formula  symmetry  system  theory  remark  result
ordered Zn0.2Cd0.8S0.2Se0.8  Imm2  [100], [010] shear strain component = +4.5%  r2SCAN  -  calculated band gap 1.11 eV
Ag2MnSnS4  I-42m  -  r2SCAN+rVV10  -  net magnetic moment 0.00 μB/atom
MgCd3S2Se2  Fmm2  -  r2SCAN+D3(BJ)  -  hole mass (harmonic mean over directions) 0.416 m_e
Mg2AgAu4  I4/mmm  -  PBEsol  without LO-TO splitting  highest zone-center phonon frequency 261 cm-1
Ag3GeS4  I-42m  -  r2SCAN  -  formation energy -0.25 eV/atom
Pt3IrSi2  P-4m2  -  LDA  doubtful: it includes the strain energy of another functional's geometry  formation energy -0.72 eV/atom
RbBaAs  P6_3/mmc  -  evGW@r2SCAN  -  calculated smallest direct gap 1.714 eV
Li2ScGaSe4  I-4  -  MACE-MPA-0 (machine-learned potential)  without LO-TO splitting  highest zone-center phonon frequency 300 cm-1